Simulation summary

| Compound | Space group | Case | Method | net magnetization [μB per atom] |
|---|---|---|---|---|
| BaY2MnO5 | Immm | -1.6% uniaxial strain along [100] | PBEsol | 0.45 |